Computed values

FePt$_{3}$Al (space group C2/c) was studied in DFT (r2SCAN), where its iron 3d density of states at the Fermi energy per eV per iron atom equals 0.63, its platinum 5d density of states at the Fermi energy per eV per platinum atom equals 0.30 and its aluminum 3p density of states at the Fermi energy per eV per aluminum atom equals 0.22. Fe$_{3}$Ni (space group P2/m) was studied in DFT (r2SCAN), where its iron 3d density of states at the Fermi energy per eV per iron atom equals 0.46 and its nickel 3d density of states at the Fermi energy per eV per nickel atom equals 0.57. Hf$_{4}$Ti$_{3}$Nb (space group Pmm2) was studied in DFT (r2SCAN), where its hafnium 5d density of states at the Fermi energy per eV per hafnium atom equals 0.68, its titanium 3d density of states at the Fermi energy per eV per titanium atom equals 0.93 and its niobium 4d density of states at the Fermi energy per eV per niobium atom equals 0.74. Within DFT (r2SCAN), Sc$_{4}$MgRh (space group F-43m) is found to have a scandium 3d density of states at the Fermi energy per eV per scandium atom of 1.17 and a rhodium 4d density of states at the Fermi energy per eV per rhodium atom of 0.17. Sc$_{2}$RuCu$_{2}$ (space group I4/mmm) was studied in DFT (r2SCAN), where its scandium 3d density of states at the Fermi energy per eV per scandium atom equals 0.50, its ruthenium 4d density of states at the Fermi energy per eV per ruthenium atom equals 0.22 and its copper 3d density of states at the Fermi energy per eV per copper atom equals 0.051. Within DFT (r2SCAN), ZrRu$_{3}$Ga$_{2}$ (space group P4/mmm) is found to have a zirconium 4d density of states at the Fermi energy per eV per zirconium atom of 0.17, a ruthenium 4d density of states at the Fermi energy per eV per ruthenium atom of 0.84, a gallium 4s density of states at the Fermi energy per eV per gallium atom of 0.011 and a gallium 4p density of states at the Fermi energy per eV per gallium atom of 0.15. Within DFT (r2SCAN), Mg$_{5}$Pd$_{2}$In$_{5}$ (space group C2/m) is found to have a palladium 4d density of states at the Fermi energy per eV per palladium atom of 0.15, an indium 5s density of states at the Fermi energy per eV per indium atom of 0.098 and an indium 5p density of states at the Fermi energy per eV per indium atom of 0.50. orthorhombic Bi2AlY5 (space group Pnma, No. 62) was studied in r2SCAN+rVV10, where its yttrium 4d density of states at the Fermi energy per eV per yttrium atom equals 0.63, its aluminum 3p density of states at the Fermi energy per eV per aluminum atom equals 0.20, its bismuth 6s density of states at the Fermi energy per eV per bismuth atom equals 0.004 and its bismuth 6p density of states at the Fermi energy per eV per bismuth atom equals 0.047. Within DFT (r2SCAN), Ca$_{7}$In$_{2}$Ga (space group C2/c) is found to have a calcium 3d density of states at the Fermi energy per eV per calcium atom of 0.27, an indium 5s density of states at the Fermi energy per eV per indium atom of 0.008, an indium 5p density of states at the Fermi energy per eV per indium atom of 0.82, a gallium 4s density of states at the Fermi energy per eV per gallium atom of 0.008 and a gallium 4p density of states at the Fermi energy per eV per gallium atom of 0.65. Within DFT (r2SCAN), YRh$_{5}$P$_{2}$ (space group Immm) is found to have an yttrium 4d density of states at the Fermi energy per eV per yttrium atom of 0.54, a rhodium 4d density of states at the Fermi energy per eV per rhodium atom of 0.59 and a phosphorus 3p density of states at the Fermi energy per eV per phosphorus atom of 0.22. NiPdCu$_{6}$ (space group P4/mmm) was studied in DFT (r2SCAN), where its nickel 3d density of states at the Fermi energy per eV per nickel atom equals 0.68, its palladium 4d density of states at the Fermi energy per eV per palladium atom equals 0.17 and its copper 3d density of states at the Fermi energy per eV per copper atom equals 0.18. Within DFT (r2SCAN), CuHg3S4 (space group Pmn21) is found to have a copper 3d density of states at the Fermi energy per eV per copper atom of 0.94, a mercury 5d density of states at the Fermi energy per eV per mercury atom of 0.069 and a sulfur 3p density of states at the Fermi energy per eV per sulfur atom of 0.55. V$_{4}$CrGa (space group C2/m) was studied in DFT (r2SCAN), where its vanadium 3d density of states at the Fermi energy per eV per vanadium atom equals 0.73, its chromium 3d density of states at the Fermi energy per eV per chromium atom equals 0.77, its gallium 4s density of states at the Fermi energy per eV per gallium atom equals 0.014 and its gallium 4p density of states at the Fermi energy per eV per gallium atom equals 0.15. Pd5Cu2Au4 (space group C2/m) was studied in DFT (r2SCAN), where its palladium 4d density of states at the Fermi energy per eV per palladium atom equals 0.68, its copper 3d density of states at the Fermi energy per eV per copper atom equals 0.14 and its gold 5d density of states at the Fermi energy per eV per gold atom equals 0.12. Within DFT (r2SCAN), LaMg$_{2}$Ge$_{2}$ (space group I4/mmm) is found to have a lanthanum 5d density of states at the Fermi energy per eV per lanthanum atom of 0.90, a lanthanum 4f density of states at the Fermi energy per eV per lanthanum atom of 0.12, a germanium 4s density of states at the Fermi energy per eV per germanium atom of 0.058 and a germanium 4p density of states at the Fermi energy per eV per germanium atom of 0.36. Within DFT (r2SCAN), Hf$_{3}$Ru$_{2}$ (space group P4/mmm) is found to have a hafnium 5d density of states at the Fermi energy per eV per hafnium atom of 0.53 and a ruthenium 4d density of states at the Fermi energy per eV per ruthenium atom of 0.17. Within DFT (r2SCAN), TaPd9Al2 (space group P4/mmm) is found to have a tantalum 5d density of states at the Fermi energy per eV per tantalum atom of 0.33, a palladium 4d density of states at the Fermi energy per eV per palladium atom of 0.31 and an aluminum 3p density of states at the Fermi energy per eV per aluminum atom of 0.12. Within r2SCAN+rVV10, Hf4Te5S (space group C2/m) is found to have a hafnium 5d density of states at the Fermi energy per eV per hafnium atom of 0.45, a tellurium 5s density of states at the Fermi energy per eV per tellurium atom of 0.004, a tellurium 5p density of states at the Fermi energy per eV per tellurium atom of 0.16 and a sulfur 3p density of states at the Fermi energy per eV per sulfur atom of 0.023. Y$_{3}$NiPd$_{2}$ (space group P4/mmm) was studied in DFT (r2SCAN), where its yttrium 4d density of states at the Fermi energy per eV per yttrium atom equals 0.64, its nickel 3d density of states at the Fermi energy per eV per nickel atom equals 0.53 and its palladium 4d density of states at the Fermi energy per eV per palladium atom equals 0.17. HfPtCuGa (space group F-43m) was studied in DFT (r2SCAN), where its hafnium 5d density of states at the Fermi energy per eV per hafnium atom equals 0.56, its platinum 5d density of states at the Fermi energy per eV per platinum atom equals 0.18, its copper 3d density of states at the Fermi energy per eV per copper atom equals 0.12, its gallium 4s density of states at the Fermi energy per eV per gallium atom equals 0.013 and its gallium 4p density of states at the Fermi energy per eV per gallium atom equals 0.20. Y4SiTe3 (space group P2/c) was studied in r2SCAN+rVV10, where its yttrium 4d density of states at the Fermi energy per eV per yttrium atom equals 0.62, its silicon 3p density of states at the Fermi energy per eV per silicon atom equals 0.068, its tellurium 5s density of states at the Fermi energy per eV per tellurium atom equals 0.003 and its tellurium 5p density of states at the Fermi energy per eV per tellurium atom equals 0.059. Within DFT (r2SCAN), Ti$_{8}$IrPd$_{3}$ (space group P4/mmm) is found to have a titanium 3d density of states at the Fermi energy per eV per titanium atom of 0.57, an iridium 5d density of states at the Fermi energy per eV per iridium atom of 0.27 and a palladium 4d density of states at the Fermi energy per eV per palladium atom of 0.22. Within DFT (r2SCAN), Zr$_{2}$Rh$_{3}$Cu$_{4}$ (space group C2/m) is found to have a zirconium 4d density of states at the Fermi energy per eV per zirconium atom of 0.68, a rhodium 4d density of states at the Fermi energy per eV per rhodium atom of 0.60 and a copper 3d density of states at the Fermi energy per eV per copper atom of 0.13. ScNbW$_{4}$ (space group F-43m) was studied in DFT (r2SCAN), where its scandium 3d density of states at the Fermi energy per eV per scandium atom equals 0.22, its niobium 4d density of states at the Fermi energy per eV per niobium atom equals 0.21 and its tungsten 5d density of states at the Fermi energy per eV per tungsten atom equals 0.34.